When the SiH3-SiH3 silicon cluster model with its Si-Si bond oxidized by H2O2 in aqueous solution (6 further explicit waters, etchant at 1 mol/L, multistep oxidation) is calculated with LC-ωPBE-D3(BJ)/SMD//B3LYP-D4 (remark: this method missed its lab check), the Gibbs free energy barrier at 25 °C (largest rise from the reactants or any preceding minimum) is 152.8 kJ/mol and the lg(k/s⁻¹) per bond from Eyring theory at 25 °C and c(etchant) = 1 mol/L is -14.0.
We ran PBE0-D3(BJ)/SMD//B3LYP-D4 on aqueous Mo-O scission with the HF/H3O⁺ pair as the etchant (MoO2(OH)-OMoO2OH cluster for MoO3) (3 further explicit waters, etchant at 1 mol/L, its parts already together, an alternative to the lowest path found, a path on which the metal first binds the new group) (remark: this method missed its lab check; the metal has fewer neighbors than in many solids, so may react far more easily than its film; the metal may hold too few waters; ωB97M-V's barriers on metals are below measured ones; forms with a further bridge, which can be much lower, were left out) and found that its Gibbs free energy barrier at 25 °C (largest rise from the reactants or any preceding minimum) is 43.4 kJ/mol.
We ran ωB97M-V/SMD//B3LYP-D4 on the H3PO4-assisted Si(OH)3-NHSiF3 + H2O reaction (aqueous Si–N cleavage, silicon nitride cluster model) (3 further explicit waters, etchant at 1 mol/L, an alternative to the lowest path found, associative path) (remark: this method missed its lab check; ωB97M-V's Si-N barriers are far below those from measured etch rates) and found that its Gibbs free energy barrier at 25 °C (largest rise from the reactants or any preceding minimum) is 80.9 kJ/mol.
When the aqueous Ge(OGeH3)2(OH)-OGeH3 + HF2⁻ reaction (Ge–O cleavage, GeO2 cluster model) (3 further explicit waters, etchant at 1 mol/L, associative path) is calculated with r2SCAN-D4/SMD//B3LYP-D4 (remark: this method missed its lab check), the Gibbs free energy barrier at 25 °C (largest rise from the reactants or any preceding minimum) is 32.6 kJ/mol and the lg(k/s⁻¹) per bond from Eyring theory at 25 °C and c(etchant) = 1 mol/L is 7.1.
When the oxidation of the Si-Si bond in the silicon cluster model Si(OH)3-SiH(SiH3)2 by H2O2 in aqueous solution (3 further explicit waters, etchant at 1 mol/L, multistep oxidation) is calculated with ωB97M-V/SMD//B3LYP-D4 (remark: this method missed its lab check), the Gibbs free energy barrier at 25 °C (largest rise from the reactants or any preceding minimum) is 103.0 kJ/mol, the lg(k/s⁻¹) per bond from Eyring theory at 25 °C and c(etchant) = 1 mol/L is -5.3 and the base-10 logarithm of the second-order rate constant per bond in L/(mol·s) from the Eyring equation at 25 °C and infinite dilution is -5.3.
When the aqueous cleavage of the Si-Si bond of SiF3-SiH2CH3 (a cluster model of carbon-doped silicon) by water (3 further explicit waters, in pure water, associative path) is calculated with ωB97M-V/SMD//B3LYP-D4 (remark: this method missed its lab check; a lower path may exist), the Gibbs free energy barrier at 25 °C (largest rise from the reactants or any preceding minimum) is 128.4 kJ/mol and the decadic logarithm of the Eyring–Polanyi rate per bond in s⁻¹ at 25 °C in neat water is -9.7.
We ran ωB97M-V/C-PCM//B3LYP-D4 on acid hydrolysis of the Si–F bond in Si(OH)3-F by aqueous H3O⁺ (4 further explicit waters, etchant at 1 mol/L, an alternative to the lowest path found, associative path) (remark: this method missed its lab check; probably too high, as the hydronium must stay beside the bond) and found that its Gibbs free energy barrier at 25 °C (largest rise from the reactants or any preceding minimum) is 93.3 kJ/mol.
We ran LC-ωPBE-D3(BJ)/SMD//B3LYP-D4 on Si nitride Si-N bond cleavage by OH⁻ (SiF3-NHSiH3 cluster, aqueous phase) (no further explicit waters, etchant at 1 mol/L, associative path) (remark: this method missed its lab check; with so few waters the barrier may be far off; ωB97M-V's Si-N barriers are far below those from measured etch rates) and found that its Gibbs free energy barrier at 25 °C (largest rise from the reactants or any preceding minimum) is 115.8 kJ/mol and its lg(k/s⁻¹) per bond from Eyring theory at 25 °C and c(etchant) = 1 mol/L is -7.5.
We ran r2SCAN-D4/SMD//B3LYP-D4 on the aqueous cleavage of the Ge-O bond of Ge(OH)3-OGe(OH)3 (a cluster model of GeO2) by acid hydrolysis with H3O⁺ (no further explicit waters, etchant at 1 mol/L, associative path) (remark: this method missed its lab check; with so few waters the barrier may be far off) and found that its Gibbs free energy barrier at 25 °C (largest rise from the reactants or any preceding minimum) is 62.6 kJ/mol and its lg(k/s⁻¹) per bond from Eyring theory at 25 °C and c(etchant) = 1 mol/L is 1.8.
We ran LC-ωPBE-D3(BJ)/SMD//B3LYP-D4 on F⁻ attack on a SiH2F-GeH3 cluster representing SiGe with Si–Ge bond rupture in aqueous medium (3 further explicit waters, etchant at 1 mol/L, associative path) (remark: this method missed its lab check; ωB97M-V's barriers for Ge and SiGe are far above those from measured etch rates) and found that its Gibbs free energy barrier at 25 °C (largest rise from the reactants or any preceding minimum) is 58.2 kJ/mol and its lg(k/s⁻¹) per bond from Eyring theory at 25 °C and c(etchant) = 1 mol/L is 2.6.
When Si–Si bond cleavage in the silicon cluster model SiH3-SiH3 by HF in water (4 further explicit waters, etchant at 1 mol/L, associative path) is calculated with PBE0-D3(BJ)/SMD//B3LYP-D4 (remark: this method missed its lab check; a structure keeps a stray imaginary mode), the Gibbs free energy barrier at 25 °C (largest rise from the reactants or any preceding minimum) is 104.4 kJ/mol and the lg(k/s⁻¹) per bond from Eyring theory at 25 °C and c(etchant) = 1 mol/L is -5.5.
We ran DLPNO-CCSD(T)/CBS//B3LYP-D4 plus ωB97M-V/SMD solvation on the aqueous Si(OSiH3)F2-OSiH3 + OH⁻ reaction (Si–O cleavage, SiO2 cluster model) (no further explicit waters, etchant at 1 mol/L, associative path) (remark: this method missed its lab check; with so few waters the barrier may be far off) and found that its Gibbs free energy barrier at 25 °C (largest rise from the reactants or any preceding minimum) is 69.9 kJ/mol and its lg(k/s⁻¹) per bond from Eyring theory at 25 °C and c(etchant) = 1 mol/L is 0.6.